DFT results

Q: What does r2SCAN+rVV10 with HSE06 band edges give for P on As's site in In8As7P in F-43m (site 4a at 0 0 0, in the growth that favours it most)?
A: The formation energy with Fermi level at valence band top (charge 0) is 0.01 eV.

Task: estimate the r²SCAN result for the (100) face of Sr(OH)2 (strontium hydroxide) in Pnma, No. 62 (terminated by H over H and O).
Answer: surface energy 0.3 J/m2

Q: What does r2SCAN with HSE06 band edges give for Mg on Li's site in Li2Mg2(SO4)3 in Pbcn?
A: The transition level above valence band (+1/-1) is 5.21 eV and the transition level below conduction band (+1/-1) is 2.56 eV.

Q: What does PBE0 give for the carbon-zinc pair (CO–ZnIn) in bixbyite indium oxide in Ia-3, No. 206 (remark: C_O–Zn_In(+5) may not be converged)?
A: The transition level above valence band (+5/+3) is 2.29 eV.

Task: estimate the r2SCAN with HSE06 band edges result for N vacancy in SrC2O2N2 in R3c (site 18b at 0.04 0.13 0.38).
Answer: unpaired electrons (charge +1) 0.00, unpaired electrons (charge 0) 1 and unpaired electrons (charge -1) 0.00

Task: estimate the r2SCAN with HSE06 band edges result for Mg on Ti's site in Mg2TiO4 in P4122 (remark: further charges may be stable).
Answer: unpaired electrons (charge 0) 0.00, unpaired electrons (charge -1) 1 and unpaired electrons (charge -2) 0.00

Task: estimate the HSE06 result for a random alloy of AlSbP (P content 74.5%) in F-43m, No. 216.
Answer: calculated band gap 1.7 eV

Q: What does r²SCAN give for the (100) face of L21 Co2TaAl (terminated by a half layer of Co over TaAl)?
A: The surface energy is 3.3 J/m2.

Task: estimate the r2SCAN with HSE06 band edges result for tin at the carbon position (SnC) in Si2(CN2)N2 in Aea2, No. 41 (remark: further charges may be stable).
Answer: transition level above valence band (+1/0) 0.92 eV, transition level below conduction band (+1/0) 4.85 eV, transition level above valence band (0/-1) 2.75 eV, transition level below conduction band (0/-1) 3.02 eV, transition level above valence band (-1/-2) 3.68 eV and transition level below conduction band (-1/-2) 2.10 eV

Q: What does r2SCAN+rVV10 with HSE06 band edges give for a silicon-on-magnesium antisite (SiMg) in Cu2MgSiTe4 in I-42m, No. 121 (remark: further charges may be stable)?
A: The unpaired electrons (charge +2) is 0.00, the unpaired electrons (charge +1) is 1, the unpaired electrons (charge 0) is 0.00, the unpaired electrons (charge -1) is 1 and the unpaired electrons (charge -2) is 0.00.

Task: estimate the r2SCAN with HSE06 band edges result for an arsenic-site vacancy (VAs) in ordered MgSiAs1.5P0.5 in C2, No. 5 (site 2a at 0 0.7 0).
Answer: emission width at 300 K (hole capture at charge -1) 0.30 eV

Task: estimate the r²SCAN result for Rh and Ta on each other's sites in L12 TaRh3 (charge: 0).
Answer: energy to exchange two nearby atoms 3.14 eV